DFT results

ZrMnNi$_4$ (space group F$\bar{4}$3m); r2SCAN (remark: metallic, and in good metals electrons carry most of the heat); B/G ratio 2.02; speed of sound (longitudinal) 6.05 km s⁻¹; shear-wave speed c$_s$ 3.30 km s⁻¹; average sound velocity 3.68 km s⁻¹; Debye temperature 469 K; minimum lattice thermal conductivity 1.3 W/mK